DFT results

Q: What does r2SCAN meta-GGA give for a random hcp Ru0.917Pt0.083 alloy?
A: The mean QTAIM (Bader) charge of Ru is 0.05 e and the mean QTAIM (Bader) charge of Pt is -0.54 e.